crystal & theory & shortest Zr-Al distance (adsorbate Zr, surface Al) [Å] & shortest adsorbate-surface Zr-Zr bond length [Å] & shortest C-Al distance (adsorbate C, surface Al) [Å] & shortest Cl-Al distance (adsorbate Cl, surface Al) [Å] & longest zirconium-carbon bond length in the adsorbate [Å] & d_max(C-C) within the adsorbate [Å] \\
\hline
Zr(CH3)CpCl2 adsorbed on Al-terminated D023-ZrAl3(110) & rev-vdW-DF2 & 2.94 & 3.28 & 2.08 & 2.32 & 2.74 & 1.43 \\